Computed values

formula  space group  system  theory  remark  substitution energy [eV]
Sn3Ge5SeTe7  P1  S substituting for Te (site 2 of 7), 1 in 14  HSE06  doubtful: it includes the strain energy of another functional's geometry  -0.04